ωB97M-V//ωB97X-D3(BJ) run on the product complex of the gas-phase abstraction WOF4 + H → WOF3 + HF, doublet (remark: not checked against measurements; strong spin-orbit coupling is left out) finished: enthalpy relative to the separated reactants at 298 K = -82.0 kJ mol⁻¹
PBE0-D3(BJ)//ωB97X-D3(BJ) run on the reactant complex of the gas-phase insertion GeH4 + SiH2 → GeH3SiH3, singlet (remark: not checked against measurements) finished: enthalpy relative to the separated reactants at 298 K = -58.5 kJ mol⁻¹
r²SCAN-D4//ωB97X-D3(BJ) run on ligand-exchange intermediate for NiCl2(g) + BH3(g) → NiHCl(g) + BH2Cl(g), spin multiplicity 3, containing both old and new bonds (remark: not checked against measurements) finished: enthalpy relative to the separated reactants at 298 K = -139.6 kJ mol⁻¹
ωB97M-V//ωB97X-D3(BJ) run on gas-phase adduct of Al(CH3)3 with CH3OH preceding protonolysis to Al(CH3O)(CH3)2 and CH4, total electron spin 0 (remark: not checked against measurements) finished: enthalpy relative to the separated reactants at 298 K = -79.3 kJ mol⁻¹
PBE0-D3(BJ)//ωB97X-D3(BJ) run on reactant complex of the gas-phase ligand exchange Al(CH3CH(CH3)O)(CH3)2 + AlCl3 → Al(CH3CH(CH3)O)(CH3)Cl + Al(CH3)Cl2, total electron spin 0 (remark: not checked against measurements) finished: enthalpy relative to the separated reactants at 298 K = -227.9 kJ mol⁻¹
r²SCAN-D4//ωB97X-D3(BJ) run on entrance-channel complex of Si(OCH3)3(CH2CH2CH3)(g) + Si(OH)2(OSiH3)2(g) → Si(OCH3)2(CH2CH2CH3)(OSi(OH)(OSiH3)2)(g) + CH3OH(g), singlet; second reactant: a molecular model of a geminal silanol; surface modeled: silica (remark: not checked against measurements) finished: enthalpy relative to the separated reactants at 298 K = -50.4 kJ mol⁻¹
PBE0-D3(BJ)//ωB97X-D3(BJ) run on reactant complex of the gas-phase ligand exchange Pt(CH3)2(cod) + AlH3 → PtH(CH3)(cod) + AlH2(CH3), singlet; cod: 1,5-cyclooctadiene (remark: not checked against measurements) finished: enthalpy relative to the separated reactants at 298 K = -71.8 kJ mol⁻¹
ωB97M-V//ωB97X-D3(BJ) run on ligand-exchange intermediate for TiI4(g) + AlCl3(g) → TiClI3(g) + AlCl2I(g), on the singlet surface, new bonds made with the old ones still present (remark: not checked against measurements) finished: enthalpy relative to the separated reactants at 298 K = -47.1 kJ mol⁻¹